Within PET-OMat-S (machine-learned potential), Al$_2$InN$_3$ (space group Cmc2$_1$) (uniaxially strained by -1.5% along [001]) is found to have a mean atomic volume of 12.1 A^3/atom.

Within PET-OMAD-S (machine-learned potential), Ge3C (space group P21/m) (remark: without LO-TO splitting) is found to have a highest phonon wavenumber at q = 0 (without LO–TO splitting) of 674 1/cm.

Within MACE-MPA-0 (machine-learned potential), HfPtSi (space group F-43m) is found to have an enthalpy of formation of -1.02 eV per atom.

Within MACE-MPA-0 (machine-learned potential), Ir2PtRuSi4 (space group No. 6) is found to have an enthalpy of formation of -0.69 eV per atom.

GaIn$_4$P$_4$As (space group Imm2) was studied in GFN1-xTB (tight binding), where its mean atomic volume equals 25.8 A^3/atom.

Within DFT-r2SCAN, BaSrZrGeO6 (space group F-43m) (remark: doubtful) is found to have a hole effective mass m$_h$* harmonically averaged over directions of 1.205 m₀.

A sheet of Cd2ZnCl6 (+2.4% biaxial strain in its plane) was studied in r²SCAN+D3(BJ), where its EA equals 3.28 eV.

TaNb$_2$GeO$_8$ (space group Pmm2) was studied in AM05, where its DOS near E$_F$ (about ±0.4 eV) equals 0.356 states/eV per atom.

AgZr$_2$C (space group P6$_3$/mmc) (biaxially strained by +1% in the (0001) plane, cell otherwise fixed) was studied in DFT-PBEsol, where its mean nearest-neighbor separation equals 2.477 Å, its distance from carbon to the closest atom in its first coordination shell equals 2.285 Å and its longest center-to-vertex distance in the C coordination polyhedron equals 2.285 Å.

Within EAM (force field), hcp Mg (space group P63/mmc) (+1.5% uniaxial strain along [11-20]) is found to have a lowest zone-center optical phonon frequency (negative if imaginary) of 128.5 1/cm.

TaSi5C2Ge4 (space group Pm) was studied in PET-MAD-S 1.6 (machine-learned potential), where its lowest zone-center optical phonon frequency (negative if imaginary) equals 64.42 1/cm.

rock salt MgO (biaxial ε$_∥$ = +0.8%, (001) plane) was studied in GLLB-SC, where its conduction-band effective mass equals 0.41 m₀.

Sr3MnAlO6 (space group C2/c) was studied in DFT-r2SCAN, where its largest local spin magnetic moment μ$_{spin}$ equals 3.650 μ_B.

Within DFT-PBE, Cu$_2$Rh$_2$Mn (space group P4/mmm) is found to have an enthalpy of formation of 0.04 eV per atom.

InAlSc$_2$Y$_2$N$_6$ (space group P2/m) (biaxial ε$_∥$ = -3%, (001) plane) was studied in PET-OMAD-S+D3(BJ) (machine-learned potential), where its mean atomic volume equals 11.3 A^3/atom.

Within DFT-PBE, hexagonal close-packed Rh (uniaxially strained by +0.5% along [0001]) is found to have a length of lattice vector a of 2.720 Å, a length of lattice vector c of 4.407 Å, a crystallographic density D$_x$ of 12.10 g/cm3, a mean nearest-neighbor separation of 2.706 Å, a distance from rhodium to the closest atom in its first coordination shell of 2.706 Å and a longest center-to-vertex distance in the Rh coordination polyhedron of 2.720 Å. Experimentally, unstrained Rh (Fm-3m) has a density of 12.44 g/cm³ (at STP).

In2AlAs3 (space group I-4m2) was studied in DFT (LDA), where its elastic constant C$_{33}$ equals 91.08 GPa, its elastic constant C$_{44}$ equals 42.09 GPa, its Hill-averaged Poisson ratio equals 0.286, its empirical Vickers hardness estimate equals 4.845 GPa, its v$_L$ (polycrystal) equals 4.573 km/s and its aggregate shear-wave velocity V$_S$ equals 2.502 km/s.

Within DFT-PBEsol, AlGa$_2$N$_3$ (space group P3m1) (biaxial ε$_∥$ = -0.5%, (0001) plane) is found to have a conduction-band effective mass of 0.23 m₀.

K2ClBr (space group R-3m) (-1.5% uniaxial strain along [11-20]) was studied in SevenNet-l3i5+D3(BJ) (machine-learned potential), where its lowest zone-center optical phonon frequency (negative if imaginary) equals 84.32 1/cm.

Within rev-vdW-DF2, MnNiCl2I2 (space group Cm) (+2.4% uniaxial strain along [001], other dimensions held) is found to have a largest local spin magnetic moment μ$_{spin}$ of 4.361 μ_B, an E$_{strain}$ of 2.302 meV per atom and a uniaxial stress (+ tensile, − compressive) of 1.358 GPa.

Within DFT-PBE, AlInO$_3$ (space group C2/m) is found to have a length of lattice vector a of 11.34 Å, a b-axis length of 3.093 Å, a length of lattice vector c of 6.644 Å, a crystallographic density D$_x$ of 5.593 g/cm3, a mean nearest-neighbor separation of 1.947 Å and a lattice parameter β (conventional cell) of 104.7 deg.

AlB$_5$N$_5$As (space group Cm) was studied in PET-OMat-S+D3(BJ) (machine-learned potential), where its enthalpy of formation equals -0.92 eV per atom.

TaP (space group P-6m2) (+2.4% biaxial strain in the (0001) plane) was studied in DFT-PBE, where its mean atomic volume equals 16.4 A^3/atom.

In$_2$AsSb (space group P3m1) was studied in DFT-PBEsol, where its mean atomic volume equals 31.4 A^3/atom.